Calculated properties

Bi2Se3 in #12; PBE0@PBE; computed bandgap: 1.10 eV [experiment: Bi2Se3 (tetradymite, R-3m): band gap 0.27 eV (298 K)]
BiSbTe3 in #11, 2D sheet, 1-layer slab; PBE0@PBE; computed bandgap: 1.85 eV